DFT results

formula & symmetry & system & method & remark & result \\
\hline
Br2Li5N & Immm, #71 & +3% equibiaxial strain in (001), other strain components zero & DD-RSH-CAM & - & calculated smallest valence-to-conduction band gap at the same k-point 4.340 eV \\
MgNi4Y & F-43m, #216 & - & PET-OMat-S (machine-learned potential) & - & atomic volume 14.2 A^3/atom \\
MgO6TaTi2 & R3, #146 & - & DFT (r2SCAN) & - & DOS near E_F (about ±0.2 eV) 0.428 states/eV per atom \\
AgI4Li2Na & Aem2, #39 & - & hybrid DFT (HSE06) & - & atomic volume 36.4 A^3/atom \\
U3O8 & Cmmm & started as Cmmm & OFR2 & doubtful & DOS near E_F (about ±0.4 eV) 0.438 states/eV per atom; spin polarization near the Fermi level 88.82 % \\
Au3CuNi2Sn6 & P-31c, #163 & - & DFT (PBEsol) & - & atomic volume 19.5 A^3/atom \\
Bi2CuAgO4 & P-6m2 & - & B3PW91 & - & calculated VBM–CBM gap 1.96 eV \\
HgPdY & P-62m, #189 & - & PET-MAD-S 1.6 (machine-learned potential) & - & bulk elastic modulus 86 GPa \\
Au3SbSr4 & I4/mmm, #139 & (001) in-plane biaxial strain of +1% & PET-OMAD-S (machine-learned potential) & - & atomic volume 28.2 A^3/atom \\
AsGa2In4P5 & P3m1, #156 & under uniaxial strain of +1.5% in the [1-100] direction & DFT (PBEsol) & - & atomic volume 24.2 A^3/atom \\
CuFeSn & Cmcm, #63 & - & DFT (PBEsol) & - & net spin moment 0.00 μ_B/atom \\
C4Mo2TaW & P3m1, #156 & - & MACE-MPA-0 (machine-learned potential) & - & atomic volume 10.6 A^3/atom \\
Bi3MnRu & Cmmm, #65 & - & MACE-MPA-0 (machine-learned potential) & - & VRH shear modulus G 15.22 GPa; Hill-averaged Young's modulus 40.99 GPa; VRH Poisson's ratio 0.346; polycrystalline longitudinal sound velocity 2.507 km/s; polycrystalline transverse sound velocity 1.216 km/s; Debye temperature Θ_D from the average sound velocity 138.6 K \\
Zr2TiS4Se2 & P3m1 & - & HSE06+D3 & - & density 4.160 g/cc; average nearest-neighbour interatomic distance 2.539 Å; length of lattice vector a 3.619 Å; lattice parameter c 18.18 Å; average distance from the Zr site to its 6 nearest neighbors 2.599 Å \\
SrNiS2O & Cmcm & - & r²SCAN+rVV10 & - & calculated VBM–CBM gap 0.00 eV \\
Ge4Se3Te & Pm, #6 & - & rev-vdW-DF2 & - & electron effective mass 0.23 m₀ \\
ruthenium(VIII) oxide & C2/c, #15 & (100) in-plane biaxial strain of -2% & r²SCAN+D3(BJ) & - & strain energy 2.021 meV atom⁻¹; average in-plane normal stress (+ tensile, − compressive) -0.824 GPa \\
Cd4Cu2OS5 & C2/m, #12 & under 10 GPa & hybrid DFT (HSE06) & - & DOS near E_F (about ±0.4 eV) 0.109 states/eV per atom \\
Cu8Fe2Pt & C2/m, #12 & - & DFT (r2SCAN) & - & net spin moment 0.55 μ_B/atom \\
Fe4CoSi2 & R-3m & - & BEEF-vdW & - & calculated VBM–CBM gap 0.00 eV \\
Be3Cd2Se5 & I-4m2, #119 & - & DFT (PBEsol) & - & electron effective mass 0.15 m₀ \\
Fe3Pt2Ni3 & R3m & - & DFT (r2SCAN) & - & calculated VBM–CBM gap 0.00 eV \\
Be2Hg2MgSe5 & I-4m2, #119 & - & hybrid DFT (HSE06) & - & calculated VBM–CBM gap 1.70 eV \\
BGaN2 & P-6m2, #187 & under 1 GPa & r²SCAN+D3(BJ) & - & atomic volume 12.2 A^3/atom \\